optB86b-vdW on r²SCAN geometries predicts that dissolved Ti in HfN (Fm-3m) (rich limits set by the pure elements or spontaneous vacancies, ignoring other compounds) (remark: the same calculation in r2SCAN missed its lab check) has an equilibrium activation energy Q for diffusion via Hf vacancies in the Hf-rich limit, measured from its lowest-energy site of 5.84 eV and an equilibrium activation energy for diffusion by the Hf vacancy mechanism, relative to its most stable site (N-rich limit) of 4.18 eV.